Calculated properties

At the PBEsol ΔSCF on r²SCAN+rVV10 geometries level, a surface In atom (bonded to 3 As, and to C of the adsorbate; 0.1 Å below the adsorbate-free surface's top heavy atom) beside the adsorbed product of the step AlMe3 → AlMe2* + Me* on bare InAs(110) (coverage 0.64 per nm²) (remark: its lab check passed, but had no case like this; the product may have lower forms) shows an In 3d5/2 CLS relative to the substrate component of -0.23 eV.
According to r²SCAN ΔSCF on r²SCAN+rVV10 geometries, a surface In atom (bonded to 6 O; 1.7 Å below the adsorbate-free surface's top heavy atom) beside reacted acetylacetone (enol) (split into C5H7O2 (on In) and H (on O)) on bixbyite (Ia-3) In₂O₃ with a hydroxylated (111) face carrying bridging OH at an areal density of 3.4 nm⁻² (coverage 0.56 per nm²) (remark: other products may be lower) has an In 3d5/2 CLS relative to the substrate component of 0.29 eV, an initial-state contribution to the In 3d5/2 core-level shift relative to the substrate peak of 0.17 eV and a relaxation contribution to the In 3d5/2 chemical shift with respect to the substrate peak of 0.12 eV.